Simulation summary

Calculations on a VRh$_2$Pt(100) slab (space group Ama2) (4.3 Å film) with PBEsol yield a WF of 5.22 eV.